Simulation summary

We ran PBE0-D3(BJ)//ωB97X-D3(BJ) on the gas-phase reaction Al(CH3CH(CH3)O)(CH3)2 + B(OH)(OSiH3)2 → Al(OB(OSiH3)2)(CH3)2 + CH3CH(CH3)OH (second reactant: a molecular model of boron's hydroxyl; surface modeled: silica) (remark: not checked against measurements; the new group bends back onto the metal, which a surface may not allow) and found that its ΔH_rxn at 298 K is -29.0 kJ/mol.
When CH2CCHCCH adsorbed on Ir(100) is calculated with RPBE//rev-vdW-DF2 (remark: the same calculation in rev-vdW-DF2 missed its lab check on binding energies), the adsorption Gibbs free energy ΔG_ads(T, p) at T = 200 °C and p = 10 Pa, harmonic approximation is -2.63 eV, the adsorption Gibbs free energy ΔG_ads(T, p) at T = 300 °C and p = 10 Pa, harmonic approximation is -2.29 eV and the adsorption Gibbs free energy ΔG_ads(T, p) at T = 400 °C and p = 10 Pa, harmonic approximation is -1.96 eV.
We ran r2SCAN+rVV10 on an Al atom (bonded to 3 Cl, and to 2 N of the surface) of intact adsorbed AlCl3 on β-Si3N4(10-10) slab terminated by 4.5 NH2 and 4.5 NH per square nanometer of surface (coverage 0.76 × 10¹⁴ cm⁻²) and found that its smallest bond length d(Al–Cl) is 2.14 Å, its maximum Al–Cl bond length is 2.26 Å, its shortest Al–N bond length to the surface is 2.02 Å, its longest adsorbate–surface Al–N bond is 2.03 Å and its Δz above the uppermost heavy atom of the adsorbate-free surface is 0.9 Å.
When Re diffusion via vacancies in niobium diboride (NbB2) (space group P6/mmm, hexagonal) (substitutional on the Nb site, paired with V_Nb) is calculated with optB86b-vdW on r2SCAN geometries (remark: not checked against measurements), the solute–vacancy binding energy (positive = attractive) is 0.17 eV.
We ran HSE06 on r2SCAN geometries on an O atom (bonded to 1 In, 1 Ga and 1 Zn; 3.48 Å from the defect) at an O vacancy (charge 0; the missing O was bonded to 1 In, 1 Ga and 1 Zn; nearest metals In at 2.3 Å, Zn at 2.3 Å, Ga at 2.6 Å, Ga at 2.6 Å and Zn at 3.2 Å) in amorphous phase of In-Ga-Zn-O with 1:4:1 cation stoichiometry (remark: such values missed their lab check; a learned potential made the glass; it may ionize in a larger cell; includes a lasting rearrangement of the glass) and found that its nuclear quadrupole coupling constant C_Q of ¹⁷O is 4.47 MHz.
When an O atom (bonded to 2 Zn at 1.89 to 1.93 Å and 1 In at 2.01 Å; 6.0 Å from the defect's centre; 6.3 Å into the amorphous InGaZn4O7 from the interface) at N on O's site with added H (charge +5; spin moment 1 μB; 6.7 Å into the amorphous InGaZn4O7 from the interface) in a stack of amorphous Al2O3/amorphous InGaZn4O7 heterostructure is calculated with PBEsol ΔSCF on HSE06 geometries (remark: atoms' shifts narrowly missed their lab check; one small model of the interface; includes a wider rearrangement of the stack; an unsure alignment; atoms move off their sites), the O 1s core-level shift in the initial-state approximation, with respect to the same atom in the absence of the defect is 0.32 eV and the contribution of final-state screening to the oxygen 1s XPS shift compared with the same atom without the defect is 0.06 eV.
When a single W adatom on Cu(111) with a quarter monolayer of I is calculated with PBEsol (remark: not checked against measurements; a lower site was missed; the adatom is only metastable, as it can enter the surface; the adatom is metastable, as it's lower once it enters or rearranges the surface; it may sink or react before it hops; functionals disagree on its spin; the added element's arrangement is assumed), the minimum activation energy for surface diffusion by hopping is 0.281 eV.
We ran HSE06 on a near-interface oxygen vacancy in the a-Al2O3/ZnO(11-20) stack (interface 2, 3.9 Å into ZnO, 4×Zn coordination) (remark: one site in one model) and found that its total spin magnetization in charge state +2 is 0.00 Bohr magnetons and its minimum zinc–zinc separation across the vacancy in the +2 charge state is 3.91 Å.
We ran r2SCAN+rVV10 on the band of the symmetric Ge-H stretch of GeH3 bonded to Ge (2 modes per cell) at the reacting site after the step Ge2H6(g) → GeH3* + GeH3* (at the two atoms of one dimer (bare Ge and bare Ge)) on Ge (001) (2×1 phase, H-capped elsewhere) (cell area 2.6 nm²) (remark: the product may have lower forms) and found that its average length of the stretching bonds is 1.530 Å and its interatomic force constant along the bond axis, from the Cartesian Hessian is 15.7 eV/Å².
We ran HSE06 on F on C's site next to Ti on Si's site in 4H-SiC (space group P63mc) (4H polytype, charge 0, spin 1/2, on the hexagonal site of Si and the quasi-cubic site of C, about Cs symmetry, nucleus: Ti with 3 C at 1.99 to 2.08 Å and 1 F at 2.02 Å, part of the defect and with the most spin) (remark: not checked against measurements) and found that its ⁴⁷Ti quadrupolar coupling constant is 22.1 MHz and its nuclear quadrupole coupling asymmetry η is 0.20.
We ran HSE06 on a F-on-O substitution complexed with an Al vacancy defect in rhombohedral lanthanum aluminate (space group R-3c, rhombohedral) (most stable geometry for each charge state) (remark: rough, as the host's stress is far from linear; not checked against measurements) and found that its V_rel (q = -2, EF = VBM) is 7.4 Å^3, its relaxation volume for q = -2, EF at the CBM is 10.3 Å^3, its strain derivative of the defect formation energy, dE_f/dε, for biaxial tension in the (001) plane, q = -2, EF at the VBM is -147 meV/%, its dE_f/dε for uniaxial stress ∥ [100] (ε > 0 in tension, q = -2, EF = E_VBM, min. over orientations) is -50 meV/% and its upper limit over orientations of the formation energy vs. tensile strain slope, uniaxial stress along [100], charge -2, Fermi energy at the valence band edge is -17 meV/%.
When wurtzite CdS (P63mc) with Cl on 6.25% of the S sites (1.2×10²¹ cm⁻³) (periodic array of neutral dopants, at the undoped r2SCAN+rVV10 lattice, no spin-orbit coupling) is calculated with LAK on r2SCAN geometries (remark: not checked against measurements), the number of conduction electrons per impurity atom is 1.
When an O atom (bonded to 3 In at 2.06 to 2.12 Å) in amorphous In-Ga oxide (In:Ga = 2:1) (defect-free, quenched sample 7) is calculated with r2SCAN with semicore states (remark: such values missed their lab check; a learned potential made the glass), the nuclear quadrupole coupling constant C_Q of ¹⁷O is 5.74 MHz.
We ran harmonic transition-state theory on r2SCAN+rVV10//rev-vdW-DF2 on the Si3H8* → SiH3SiH2* + SiH3* step on a mixed Ni/Si-terminated NiSi(111) slab carrying 6.9 co-adsorbed Cl per nm² (surface cell area 1.16 nm²) (remark: the same calculation in rev-vdW-DF2 missed its lab check on clean surfaces' barriers; an adsorbed state may be short-lived) and found that its log10 of the forward rate coefficient in s⁻¹ at 200 °C is -9.9, its log10 of the forward rate coefficient in s⁻¹ at 300 °C is -6.2 and its log10 of the forward rate coefficient in s⁻¹ at 400 °C is -3.6.
When K diffusion via vacancies in tantalum diboride (TaB2) (space group P6/mmm, hexagonal) (substitutional on the Ta site, paired with V_Ta) is calculated with RPBE on r2SCAN geometries (remark: the same calculation in r2SCAN missed its lab check), the activation energy for diffusion with a frozen-in vacancy concentration is 6.19 eV.
We ran ωB97M-V//r2SCAN+rVV10 on the reaction O-Ni(iPr-amd)* + H2S → O-Ni(SH)* + HiPr-amd (co-reactant's ligand exchange; following O-H* + Ni(iPr-amd)2 → O-Ni(iPr-amd)* + HiPr-amd; the grafted Ni is bonded to one O and one OH of the surface; iPr-amd = N,N'-diisopropylacetamidinato) on hydroxylated (101) surface of α-cristobalite SiO2, 4.9 OH nm⁻², all single silanols (1.63 nm² surface cell) (remark: r2SCAN+rVV10 missed its lab check on barriers; a lower path may exist; a spin crossing wasn't calculated; the reference surface isn't in its lowest form; the reference surface relaxed to a lower form) and found that its activation barrier from the adsorbed state is 0.92 eV, its ΔETS with reactants at infinite separation as reference is 0.56 eV, its activation energy of the reverse reaction starting from the adsorbed products is 1.23 eV and its maximum uphill energy along the full pathway through desorption, from any state to any later one is 1.09 eV.